DFT results

We ran ωB97M-V/SMD//B3LYP-D4 with 12 explicit outer waters on aqueous [Ir(C2H3N3)(H2O)5]³⁺ (octahedral, singlet, ligand bound by 1 ring N, protonated at ring N; ligand, in any protonation state: 1,2,4-triazole) and found that its summed IAO partial charge of the outer waters is 0.87 e. We ran ωB97M-V/SMD//B3LYP-D4 with 12 explicit outer waters on [Co(C4H3O6)(H2O)3] in aqueous solution (octahedral, singlet, ligand bound by 1 alcohol O and 2 carboxyl O, protonated at alcohol O; ligand, in any protonation state: L-tartrate) and found that its summed IAO partial charge of the outer waters is 0.15 e. We ran ωB97M-V/SMD//B3LYP-D4 with 12 explicit outer waters on [ReO3(C2HO4)(H2O)2] in aqueous solution (octahedral, singlet, ligand bound by 1 carboxyl O, protonated at carboxyl O; ligand, in any protonation state: oxalate) (remark: a species may have a lower form) and found that its summed IAO partial charge of the outer waters is 0.29 e. We ran ωB97M-V/SMD//B3LYP-D4 with 12 explicit outer waters on [SnI(H2O)5]⁺ dissolved in water (pentagonal pyramidal, singlet) and found that its summed IAO partial charge of the outer waters is 0.31 e. When [Ti(C4H4O6)(H2O)4]⁺ dissolved in water (octahedral, doublet, ligand bound by 1 alcohol O and 1 carboxyl O, protonated at alcohol O and carboxyl O; ligand, in any protonation state: L-tartrate) is calculated with ωB97M-V/SMD//B3LYP-D4 with 12 explicit outer waters, the summed IAO partial charge of the outer waters is 0.34 e. We ran ωB97M-V/SMD//B3LYP-D4 with 12 explicit outer waters on [Bi(SO4)2(H2O)6]⁻ in aqueous solution (dodecahedral, singlet, ligand bound by 2 sulfuryl O; ligand, in any protonation state: sulfate) and found that its summed IAO partial charge of the outer waters is -0.08 e. We ran ωB97M-V/SMD//B3LYP-D4 with 12 explicit outer waters on Ti(H2PO4)(H3PO4)(OH)(H2O)3²⁺ (aq) (octahedral, singlet, ligand bound by 2 phosphoryl O, protonated at phosphoryl O ×5; ligand, in any protonation state: phosphate) and found that its summed IAO partial charge of the outer waters is 1.00 e. We ran ωB97M-V/SMD//B3LYP-D4 with 12 explicit outer waters on aqueous [Y(HSO4)(H2O)8]²⁺ (tricapped trigonal prismatic, singlet, ligand bound by 1 sulfuryl O, protonated at sulfuryl O; ligand, in any protonation state: sulfate) and found that its summed IAO partial charge of the outer waters is 0.66 e.